DFT results

Q: What does the study of a defect (r²SCAN+rVV10, against HSE06's band edges) give for germanium incorporated on the tellurium sublattice in tetragonal Be4CdTe5 [I-4m2]?
A: The energy of formation of the defect with the Fermi energy at the gap centre, in the growth limit that favours it is 0.92 eV.

Task: estimate the the study of a defect (r²SCAN, against HSE06's band edges) result for the arsenic interstitial in kyanite (Al2SiO5) [P-1].
Answer: energy of formation of the defect with the Fermi energy at the gap centre, in the growth limit that favours it 8.81 eV and interstitial formation energy at mid-gap (elemental reference) 8.81 eV

Q: What does the study of a defect (r²SCAN, against HSE06's band edges, with one trapped carrier's self-interaction removed) give for magnesium incorporated on the calcium sublattice in trigonal Ca2BaO3 [P-3m1]?
A: The energy of formation of the defect with the Fermi energy at the gap centre, in the growth limit that favours it is 1.07 eV and the mid-gap defect formation energy minimised over sites and allowed chemical potentials is 1.07 eV.

Q: What does the study of a defect (r²SCAN, against HSE06's band edges) give for the copper interstitial in cubic In4GeSe4 [Pa-3]?
A: The energy of formation of the defect with the Fermi energy at the gap centre, in the growth limit that favours it is 0.43 eV and the interstitial formation energy at mid-gap (elemental reference) is 0.43 eV.

Q: What does the study of a defect (r²SCAN, against HSE06's band edges) give for Ni on In's site in Cu2ZnIn2S5 [Cm]?
A: The energy of formation of the defect with the Fermi energy at the gap centre, in the growth limit that favours it is 0.18 eV.

Task: estimate the the study of a defect (r²SCAN, against HSE06's band edges) result for interstitial Na in LaBiO4 [C2/c].
Answer: energy of formation of the defect with the Fermi energy at the gap centre, in the growth limit that favours it 0.60 eV and E_f(Na_i) at EF = E_VBM + Eg/2 with μ_Na at its elemental value -2.48 eV

Task: estimate the the study of a defect (r²SCAN, against HSE06's band edges) result for lead incorporated on the zinc sublattice in tetragonal Zn2GeSiP4 [I-4].
Answer: energy of formation of the defect with the Fermi energy at the gap centre, in the growth limit that favours it 1.62 eV and mid-gap defect formation energy minimised over sites and allowed chemical potentials 1.62 eV

Q: What does the study of a defect (r²SCAN, against HSE06's band edges) give for the nitrogen interstitial in hexagonal lanthanum sesquioxide?
A: The energy of formation of the defect with the Fermi energy at the gap centre, in the growth limit that favours it is 4.36 eV and the interstitial formation energy at mid-gap (elemental reference) is 3.33 eV.

Task: estimate the the study of a defect (r²SCAN, against HSE06's band edges) result for the hydrogen interstitial in monoclinic ZnCd5O6 [C2/m].
Answer: energy of formation of the defect with the Fermi energy at the gap centre, in the growth limit that favours it -0.34 eV

Task: estimate the the study of a defect (r²SCAN, against HSE06's band edges) result for the magnesium interstitial in monoclinic Al2Cu2TeS3 [C2].
Answer: energy of formation of the defect with the Fermi energy at the gap centre, in the growth limit that favours it 3.10 eV and interstitial formation energy at mid-gap (elemental reference) 1.06 eV

Q: What does the study of a defect (r²SCAN, against HSE06's band edges) give for gold incorporated on the copper sublattice in orthorhombic Cu3PSe2S2 [Pmn21]?
A: The energy of formation of the defect with the Fermi energy at the gap centre, in the growth limit that favours it is 0.69 eV and the mid-gap defect formation energy minimised over sites and allowed chemical potentials is 0.69 eV.

Task: estimate the the study of a defect (r²SCAN, against HSE06's band edges) result for interstitial Al in Sr5Ga6O14 [P21/c].
Answer: energy of formation of the defect with the Fermi energy at the gap centre, in the growth limit that favours it 1.22 eV and interstitial formation energy at mid-gap (elemental reference) -1.83 eV

Q: What does the study of a defect (r²SCAN+rVV10, against HSE06's band edges) give for iron incorporated on the indium sublattice in rhombohedral In4ZnP4S [R3m]?
A: The energy of formation of the defect with the Fermi energy at the gap centre, in the growth limit that favours it is 1.29 eV.

Task: estimate the the study of a defect (r²SCAN, against HSE06's band edges) result for interstitial Ni in Cd2Si2As3P [C2].
Answer: energy of formation of the defect with the Fermi energy at the gap centre, in the growth limit that favours it 1.60 eV and interstitial formation energy at mid-gap (elemental reference) 0.96 eV

Task: estimate the the study of a defect (r²SCAN, against HSE06's band edges, with one trapped carrier's self-interaction removed) result for Na on Zn's site in Zn4V2O9 [P21].
Answer: energy of formation of the defect with the Fermi energy at the gap centre, in the growth limit that favours it 0.69 eV

Q: What does the study of a defect (r²SCAN+rVV10, against HSE06's band edges) give for the zinc interstitial in rhombohedral CdHgTeS [R3m]?
A: The energy of formation of the defect with the Fermi energy at the gap centre, in the growth limit that favours it is 1.24 eV and the interstitial formation energy at mid-gap (elemental reference) is 0.16 eV.

Q: What does the study of a defect (r²SCAN, against HSE06's band edges, with one trapped carrier's self-interaction removed) give for antimony incorporated on the tellurium sublattice in zinc blende beryllium telluride?
A: The energy of formation of the defect with the Fermi energy at the gap centre, in the growth limit that favours it is 0.43 eV.

Q: What does the study of a defect (r²SCAN, against HSE06's band edges) give for the aluminum interstitial in trigonal Cu2Mg2Ca3P4 [P-3m1]?
A: The energy of formation of the defect with the Fermi energy at the gap centre, in the growth limit that favours it is 3.91 eV and the interstitial formation energy at mid-gap (elemental reference) is 3.49 eV.

Task: estimate the the study of a defect (r²SCAN, against HSE06's band edges) result for the silver interstitial in monoclinic Sc2Se2S [C2/m].
Answer: energy of formation of the defect with the Fermi energy at the gap centre, in the growth limit that favours it 0.30 eV and interstitial formation energy at mid-gap (elemental reference) 0.30 eV

Task: estimate the the study of a defect (r²SCAN+rVV10, against HSE06's band edges) result for iron incorporated on the germanium sublattice in high-temperature germanium disulphide.
Answer: energy of formation of the defect with the Fermi energy at the gap centre, in the growth limit that favours it 1.31 eV

Task: estimate the the study of a defect (r²SCAN, against HSE06's band edges, with one trapped carrier's self-interaction removed) result for aluminum incorporated on the titanium sublattice in orthorhombic Ti2ZrPb3O9 [Pmm2].
Answer: energy of formation of the defect with the Fermi energy at the gap centre, in the growth limit that favours it 0.01 eV

Task: estimate the the study of a defect (r²SCAN, against HSE06's band edges) result for the hydrogen interstitial in trigonal Sn3Sr9O2 [P-3m1].
Answer: energy of formation of the defect with the Fermi energy at the gap centre, in the growth limit that favours it -0.38 eV

Q: What does the study of a defect (r²SCAN, against HSE06's band edges, with one trapped carrier's self-interaction removed) give for sodium incorporated on the zinc sublattice in B4 zinc monoxide?
A: The energy of formation of the defect with the Fermi energy at the gap centre, in the growth limit that favours it is 1.03 eV.

Task: estimate the the study of a defect (r²SCAN+rVV10, against HSE06's band edges) result for sodium incorporated on the magnesium sublattice in chalcopyrite MgGeSb2.
Answer: energy of formation of the defect with the Fermi energy at the gap centre, in the growth limit that favours it 1.12 eV

Task: estimate the the study of a defect (r²SCAN+rVV10, against HSE06's band edges) result for Si on P's site in zinc-blende InP [F-43m].
Answer: energy of formation of the defect with the Fermi energy at the gap centre, in the growth limit that favours it 1.07 eV

Q: What does the study of a defect (r²SCAN, against HSE06's band edges, with one trapped carrier's self-interaction removed) give for Cd on Ga's site in SrGa2O4 [P21/c]?
A: The energy of formation of the defect with the Fermi energy at the gap centre, in the growth limit that favours it is 1.49 eV.

Q: What does the study of a defect (r²SCAN, against HSE06's band edges, with one trapped carrier's self-interaction removed) give for gallium incorporated on the vanadium sublattice in β-zinc pyrovanadate?
A: The energy of formation of the defect with the Fermi energy at the gap centre, in the growth limit that favours it is 2.17 eV.

Task: estimate the the study of a defect (r²SCAN+rVV10, against HSE06's band edges, with one trapped carrier's self-interaction removed) result for Na on Cd's site in CdBeTe2 [Pna21].
Answer: energy of formation of the defect with the Fermi energy at the gap centre, in the growth limit that favours it 0.00 eV

Task: estimate the the study of a defect (r²SCAN, against HSE06's band edges) result for Ge on S's site in Zn3BeS4 [R3m].
Answer: energy of formation of the defect with the Fermi energy at the gap centre, in the growth limit that favours it 2.57 eV

Task: estimate the the study of a defect (r²SCAN, against HSE06's band edges) result for a sulfur vacancy in olivine-type SnMg2S4.
Answer: energy of formation of the defect with the Fermi energy at the gap centre, in the growth limit that favours it 1.07 eV

Q: What does the study of a defect (r²SCAN, against HSE06's band edges, with one trapped carrier's self-interaction removed) give for copper incorporated on the mercury sublattice in rhombohedral Cd4HgS5 [R3m]?
A: The energy of formation of the defect with the Fermi energy at the gap centre, in the growth limit that favours it is 0.38 eV.

Task: estimate the the study of a defect (r²SCAN, against HSE06's band edges) result for the sodium interstitial in perovskite barium zirconium trisulfide.
Answer: energy of formation of the defect with the Fermi energy at the gap centre, in the growth limit that favours it 0.34 eV and E_f(Na_i) at EF = E_VBM + Eg/2 with μ_Na at its elemental value -0.90 eV